- polar orthorhombic ZrO2(0 1 0) slab, film thickness 15.3 Å: GGA-PBE average nearest-neighbor distance ⟨dNN⟩ 2.077 Å, extent of the slab's atomic coordinates along the surface normal 14.50 Å, min. internuclear distance 1.972 Å
- Cs2PdI6 (cesium palladium iodide) [I4/mmm, #139]: HSE06@PBE computed band gap Eg 1.2 eV
- AuCdSn2 intermetallic, thin (10-10)-oriented layer, around 12 Å in thickness, indices relative to the ordered structure's axes, outermost Sn exchanged for Sb: GGA-PBEsol (remark: doubtful) density of electronic states g(E) within roughly 0.2 eV on either side of the Fermi level 0.433 states/eV per atom
- GeSi3(0 0 1) slab [C2/m, #12], H-terminated 6.7 Å slab: HSE06@PBE ionization energy 5.6 eV
- NiZnGa4 intermetallic [C2/m, #12], (1 0 0) surface plane, film thickness 10.0 Å: DFT-LDA E_vac − EF 4.4 eV
- WMoO6 [Pm], sheet, 2 layers: HSE06@PBE (remark: doubtful) ionization energy 8.8 eV
- double perovskite Sr2LiReO6 [Fm-3m, #225]: GGA-PBE electron effective mass m* 0.96 m0
- GaAlO3 [R-3], (0001) surface, 13.4 Å film: DFT-LDA ionization energy 6.9 eV
- ZrGeSi [C2/c, #15]: GGA-PBE (remark: doubtful: it includes the strain energy of another functional's geometry) enthalpy of formation -0.5 eV atom⁻¹
- Ge2SSe [Pmc21], sheet, 3 layers: rev-vdW-DF2 (remark: doubtful) E_vac − E_CBM 4.0 eV
- SnCa3Hf4O12 [Im-3]: GGA-PBE (remark: doubtful) hole conductivity effective mass (directional harmonic mean) 4.535 m0
- ScTaO4 [Pc], neutral O vacancy (site 2 of 4), 24-atom cell, from the pure elements: SCAN (remark: doubtful: it includes the strain energy of another functional's geometry) formation energy 6.4 eV